DFT results

- HCOOH* → CHOH* + O* on Ru(0001) precovered with 4.9 C2H5/nm², cell cross-section 1.02 nm^2: RPBE//rev-vdW-DF2 (remark: the layer has a lower arrangement that the search missed; the barrier may be too high, as the path starts above the reactants' lowest state; the search may have missed a lower arrangement of the layer; the reactant is unbound in this method, so this means little) activation barrier relative to the adsorbed reactant 1.41 eV
- wet chemical oxidation of the Si-Ge bond in SiGe (cluster model Si(OH)F2-GeH3) by HO2⁻ in water, 3 more waters included explicitly, 1 mol dm⁻³ etchant, oxidation proceeds stepwise: ωB97M-V/SMD//B3LYP-D4 (remark: this method missed its lab check; another of the molecules may react from a side branch more easily; rough, as its top isn't a saddle; ωB97M-V's barriers for Ge and SiGe are far above those from measured etch rates) gas-phase electronic energy component of the Gibbs free energy of activation at 25 °C 41.1 kJ/mol, ΔΔG‡_solv (continuum model, 25 °C) 5.8 kJ/mol, zero-point correction to the Gibbs free energy barrier at 25 °C -3.8 kJ/mol, thermal contribution to the activation enthalpy (excluding zero-point energy) at 25 °C -3.7 kJ/mol, contribution of the entropy of activation to ΔG‡ at 25 °C (−TΔS‡) 7.9 kJ/mol